DFT results

We ran r²SCAN-D4//ωB97X-D3(BJ) on gaseous Mo(O)Me (name: methyloxomolybdenum) (remark: not checked against measurements) and found that its first vertical ionization energy is 7.80 eV, its AIE is 7.59 eV and its VEA is 0.82 eV.
We ran B2GP-PLYP-D3(BJ)//ωB97X-D3(BJ) on gaseous Hf(OMe)4(NCMe) (name: (acetonitrile)tetramethoxohafnium) (remark: not checked against measurements) and found that its first vertical ionization energy is 8.93 eV, its AIE is 7.93 eV, its EA_ad is 0.20 eV and its vertical photodetachment energy of the anion is 2.02 eV.
When gaseous Hf(SH)4 (name: tetrakis(sulfanyl)hafnium) is calculated with B2GP-PLYP-D3(BJ)//ωB97X-D3(BJ) (remark: not checked against measurements), the first vertical ionization energy is 9.77 eV, the AIE is 9.13 eV, the VEA is 0.53 eV, the EA_ad is 1.11 eV and the vertical photodetachment energy of the anion is 1.51 eV.
When gaseous Ni(OH)2 (name: dihydroxonickel) is calculated with PBE0-D3(BJ)//ωB97X-D3(BJ) (remark: not checked against measurements), the first vertical ionization energy is 10.25 eV, the AIE is 9.98 eV, the VEA is 1.30 eV, the EA_ad is 1.53 eV and the vertical photodetachment energy of the anion is 1.74 eV.
We ran ωB97M-V//ωB97X-D3(BJ) on gaseous TaF5(SMe2) (name: (dimethyl sulfide)pentafluorotantalum) (remark: not checked against measurements) and found that its first vertical ionization energy is 10.61 eV, its adiabatic ionization energy (cation is a weakly bound complex of fragments) is 9.23 eV, its EA_ad is 0.74 eV and its vertical photodetachment energy of the anion is 1.48 eV.
When gaseous Hf(NH2)3 (name: triamidohafnium) is calculated with B2GP-PLYP-D3(BJ)//ωB97X-D3(BJ) (remark: not checked against measurements), the first vertical ionization energy is 5.90 eV, the AIE is 5.78 eV, the VEA is 0.23 eV, the EA_ad is 0.32 eV and the vertical photodetachment energy of the anion is 0.47 eV.
When gaseous Nb(NtBu)(NEt2)2 (name: (tert-butylimido)bis(diethylamido)niobium) is calculated with ωB97M-V//ωB97X-D3(BJ) (remark: not checked against measurements), the first vertical ionization energy is 6.01 eV, the adiabatic ionization energy (AIE) including structural rearrangement of the cation is 5.58 eV, the VEA is 0.32 eV, the EA_ad is 0.49 eV and the vertical photodetachment energy of the anion is 0.49 eV.
We ran ωB97M-V//ωB97X-D3(BJ) on gaseous MoCl3(PMe3) (name: trichloro(trimethylphosphine)molybdenum) (remark: not checked against measurements; a ground state's spin is unsure) and found that its first vertical ionization energy is 7.21 eV, its AIE is 6.66 eV, its VEA is 1.22 eV and its EA_ad is 2.25 eV.
When gaseous B(NMe2)2 (name: bis(dimethylamido)boron) is calculated with CCSD(T)//ωB97X-D3(BJ) (remark: not checked against measurements), the first vertical ionization energy is 6.43 eV and the AIE is 4.93 eV.
When gaseous IrCl(PF3) (name: chloro(trifluorophosphine)iridium) is calculated with CCSD(T)//ωB97X-D3(BJ) (remark: not checked against measurements; not a one-electron transition, so may not be a spectrum's first strong band), the first vertical ionization energy is 9.85 eV.
We ran ωB97M-V//ωB97X-D3(BJ) on gaseous AcOMe (name: methyl acetate) and found that its first vertical ionization energy is 10.45 eV and its AIE is 10.06 eV.
When gaseous SeOF4 (name: tetrafluorooxoselenium) is calculated with B2GP-PLYP-D3(BJ)//ωB97X-D3(BJ) (remark: not checked against measurements), the first vertical ionization energy is 13.29 eV, the AIE is 12.28 eV, the VEA is 1.57 eV and the vertical photodetachment energy of the anion is 5.27 eV.
When gaseous WCl2Br3 (name: tribromodichlorotungsten) is calculated with r²SCAN-D4//ωB97X-D3(BJ) (remark: not checked against measurements), the first vertical ionization energy is 8.16 eV, the AIE is 8.07 eV, the VEA is 2.92 eV, the EA_ad is 3.23 eV and the vertical photodetachment energy of the anion is 3.30 eV.
We ran B2GP-PLYP-D3(BJ)//ωB97X-D3(BJ) on gaseous AlH3(NCMe) (name: (acetonitrile)trihydridoaluminium) (remark: not checked against measurements) and found that its first vertical ionization energy is 9.63 eV, its AIE is 8.45 eV, its EA_ad is 0.43 eV and its vertical photodetachment energy of the anion is 1.86 eV.
We ran B2GP-PLYP-D3(BJ)//ωB97X-D3(BJ) on gaseous SiH2(OtBu) (name: (tert-butoxo)dihydridosilicon) (remark: not checked against measurements) and found that its first vertical ionization energy is 7.66 eV, its AIE is 6.57 eV, its VEA is 0.36 eV, its EA_ad is 1.10 eV and its vertical photodetachment energy of the anion is 1.80 eV.
We ran CCSD(T)//ωB97X-D3(BJ) on gaseous Fe(CO)2 (name: dicarbonyliron) (remark: not checked against measurements; a large triples correction; spin-contaminated) and found that its first vertical ionization energy is 6.75 eV.
We ran PBE0-D3(BJ)//ωB97X-D3(BJ) on gaseous SiMe(OEt) (name: ethoxo(methyl)silicon) (remark: not checked against measurements) and found that its first vertical ionization energy is 8.13 eV and its AIE is 7.65 eV.
When gaseous NO2 (name: nitrogen dioxide) is calculated with CCSD(T)//ωB97X-D3(BJ) (remark: not checked against measurements; spin-contaminated), the first vertical ionization energy is 11.29 eV.
When gaseous TiCl(NH3) (name: amminechlorotitanium) is calculated with ωB97M-V//ωB97X-D3(BJ) (remark: not checked against measurements; a ground state's spin is unsure), the first vertical ionization energy is 5.95 eV and the AIE is 5.73 eV.
We ran ωB97M-V//ωB97X-D3(BJ) on gaseous VO2(OH) (name: hydroxodioxovanadium) (remark: not checked against measurements; the double hybrid and the other functionals disagree) and found that its first vertical ionization energy is 11.28 eV and its AIE is 10.67 eV.
When gaseous CdMe (name: methylcadmium) is calculated with PBE0-D3(BJ)//ωB97X-D3(BJ) (remark: not checked against measurements), the first vertical ionization energy is 7.10 eV, the AIE is 7.06 eV, the VEA is 0.77 eV, the EA_ad is 0.87 eV and the vertical photodetachment energy of the anion is 0.90 eV.
When gaseous Al(NH2)3 (name: triamidoaluminium) is calculated with B2GP-PLYP-D3(BJ)//ωB97X-D3(BJ), the first vertical ionization energy is 9.21 eV.
We ran PBE0-D3(BJ)//ωB97X-D3(BJ) on gaseous Mn(iPr-amd) (name: (N,N'-diisopropylacetamidinato)manganese) (remark: not checked against measurements) and found that its first vertical ionization energy is 6.03 eV, its AIE is 5.79 eV, its VEA is 0.12 eV, its EA_ad is 0.22 eV and its vertical photodetachment energy of the anion is 0.30 eV.
We ran ωB97M-V//ωB97X-D3(BJ) on gaseous Ba(OH) (name: hydroxobarium) (remark: not checked against measurements) and found that its first vertical ionization energy is 4.42 eV, its AIE is 4.39 eV, its VEA is 0.62 eV, its EA_ad is 0.66 eV and its vertical photodetachment energy of the anion is 0.66 eV.